DFT results

At the r2SCAN level, Al on Si's site next to Ge on Si's site in α-quartz SiO2 (P3221) (charge -1) shows a net atomic charge from Bader analysis for one O atom 0.7 Å from the center of the defect of -1.40 e, a net atomic charge from Bader analysis for one O atom 2.3 Å from the center of the defect of -1.63 e, a net atomic charge from Bader analysis for one O atom 2.4 Å from the center of the defect of -1.47 e, a net atomic charge from Bader analysis for one O atom 2.7 Å from the center of the defect of -1.63 e, a net atomic charge from Bader analysis for one O atom 2.8 Å from the center of the defect of -1.47 e and a net atomic charge from Bader analysis for one O atom 2.9 Å from the center of the defect of -1.62 e.
According to r2SCAN, a S_O-N_i pair in baddeleyite-type hafnium oxide (-3 charge state, on the oxygen site with 3 hafnium neighbors between 2.04 and 2.14 Å) has a net atomic charge from Bader analysis for one O atom 4.8 Å from the center of the defect of -1.34 e, a net atomic charge from Bader analysis for one O atom 5.2 Å from the center of the defect of -1.31 e and a net atomic charge from Bader analysis for one Hf atom 6.0 Å from the center of the defect of 2.52 e.
At the r2SCAN level, a V_Zn center in IGZO (InGaZnO4) (P2/m, no. 10) (ordered rows of gallium and zinc, defect charge -2) shows a net atomic charge from Bader analysis for one O atom 2.0 Å from the center of the defect of -1.21 e, a ⟨q_Bader⟩ over 3 O atoms at 2.1 Å from the defect centre of -1.27 e, a net atomic charge from Bader analysis for one O atom 2.6 Å from the center of the defect of -1.29 e, a net atomic charge from Bader analysis for one Zn atom 3.1 Å from the center of the defect of 1.35 e, a ⟨q_Bader⟩ over 2 Ga atoms at 3.1 Å from the defect centre of 1.93 e and a ⟨q_Bader⟩ over 2 Zn atoms at 3.2 Å from the defect centre of 1.33 e.
According to r2SCAN, a Pt_i center in sapphire (alumina) (charge 0, atom: O with 2 Al at 1.74 to 1.84 Å and 1 Pt at 1.91 Å, 1.9 Å from the defect) has a net Bader charge on O in the ground state of -1.39 e and an O Bader charge variation ΔQ with respect to the perfect lattice of 0.28 e.